Calculated properties

r²SCAN predicts that Sr₂Au₄AgSn₃ (#115) has a density of states within about 0.4 eV of the Fermi level of 0.362 states/eV per atom.
r²SCAN predicts that Pb₂CuO₂F₂ (#69) has a density of states within about 0.4 eV of the Fermi level of 0.209 states/eV per atom.
mBEEF predicts that a Bi dopant on a Pt site in Cr3Si-type Mo₃Pt (1 in 8) has a density of states within about 0.4 eV of the Fermi level of 0.936 states/eV per atom.
r2SCAN+D3(BJ)-ATM predicts that neutral H in an interstitial position in Ca₃Ga₅ (#11) (32-atom cell) has a density of states within about 0.4 eV of the Fermi level of 0.286 states/eV per atom.
r²SCAN gives neutral antisite Ni on the Ti sublattice in Ti₂NiZn₅ (#139) (32-atom cell) a density of states within about 0.4 eV of the Fermi level of 0.478 states/eV per atom and a spin polarisation near the Fermi level of 0.40 %.
PBEsol gives a W dopant on a Mo site in TiMoCoAl (#216) (1 in 8) a density of states within about 0.4 eV of the Fermi level of 1.206 states/eV per atom, a spin polarisation near the Fermi level of 0.12 %, a net spin moment of the cell of 20.57 μB and a largest spin moment on one atom of 1.248 μB.
HSE06 predicts that an Au dopant on a Ni site (site 2 of 4) in IrNi₂CuAl₄ (#25) (25% Au) has a density of states within about 0.4 eV of the Fermi level of 0.219 states/eV per atom.
MS1 gives a neutral Se vacancy in NiSe (P-3m1) (36-atom cell) a density of states within about 0.4 eV of the Fermi level of 0.795 states/eV per atom.
PBEsol predicts that a Ru dopant on a Co site in Mn₂CoGe (#216) (1 in 8) (remark: doubtful) has a density of states within about 0.4 eV of the Fermi level of 0.727 states/eV per atom, a spin polarisation near the Fermi level of 64.51 %, a net spin moment of the cell of 23.01 μB and a largest spin moment on one atom of 2.654 μB.
r²SCAN gives an Au dopant on an Ir site (next to 3 In and 6 Y) in Y₃Ir₂In₄ (#174) (16.7% Au) a density of states within about 0.4 eV of the Fermi level of 0.522 states/eV per atom.
MS-B86bl predicts that a neutral Al interstitial in TiAl (P3m1) (40-atom cell) has a density of states within about 0.4 eV of the Fermi level of 0.799 states/eV per atom.
r²SCAN gives a neutral Zn monovacancy (5-fold site) in Sr₂Pd₄Zn₃Al (#115) (30-atom cell) a density of states within about 0.4 eV of the Fermi level of 0.361 states/eV per atom.
HSE06 predicts that an Ag dopant on a Mo site in TiNbMo₂ (#123) (1 in 16) has a density of states within about 0.4 eV of the Fermi level of 0.867 states/eV per atom.
r2SCAN+SOC gives a S dopant on a P site (3-fold site) in Mg₃Cu₂Zn₂P₄ (#164) (1 in 12) a density of states within about 0.4 eV of the Fermi level of 0.144 states/eV per atom.
LDA predicts that YMnRuC₂ (#119) has a density of states within about 0.4 eV of the Fermi level of 0.658 states/eV per atom and a largest spin moment on one atom of 0.001 μB.
r2SCAN+SOC predicts that Nb14WZn (P4/mmm) has a density of states within about 0.4 eV of the Fermi level of 1.031 states/eV per atom.
PBEsol gives neutral antisite Rh on the Co sublattice in RhCoZnGa (#216) (32-atom cell) a density of states within about 0.4 eV of the Fermi level of 0.563 states/eV per atom.
r2SCAN+SOC predicts that a Pt dopant on a Pd site (next to 8 Pd, 1 Ru and 5 Ti) in Ti₃RuPd₄ (#123) (1 in 16) has a density of states within about 0.4 eV of the Fermi level of 0.496 states/eV per atom.
r²SCAN predicts that neutral antisite Y on the Pd sublattice in YPdGa₂ (#63) (32-atom cell) has a density of states within about 0.4 eV of the Fermi level of 0.402 states/eV per atom.
r2SCAN-L predicts that a Si dopant on a Cu site in beta-PdCu (6.25% Si) has a density of states within about 0.4 eV of the Fermi level of 0.571 states/eV per atom.
PBEsol predicts that P substituting for O (next to 1 Ga) in Ca2MnGaO5 (Cm) (1 in 20) has a density of states within about 0.4 eV of the Fermi level of 0.093 states/eV per atom, a spin polarisation near the Fermi level of 74.04 %, a net spin moment of the cell of 14.99 μB and a largest spin moment on one atom of 3.331 μB.
r²SCAN predicts that a neutral Fe-on-Ni antisite (next to 2 Fe, 2 Mn, 6 Ni and 2 Pd) in MnFePd3Ni3 (P4mm) (32-atom cell) has a density of states within about 0.4 eV of the Fermi level of 0.550 states/eV per atom, a spin polarisation near the Fermi level of -46.95 %, a net spin moment of the cell of 43.18 μB and a largest spin moment on one atom of 4.062 μB.
HSE06 predicts that Pt₅Pd₇ (#8) has a density of states within about 0.4 eV of the Fermi level of 1.221 states/eV per atom.
HSE12 predicts that neutral antisite P on the Ru sublattice in YbRu₂P₂ (#139) (25-atom cell) has a density of states within about 0.4 eV of the Fermi level of 0.260 states/eV per atom.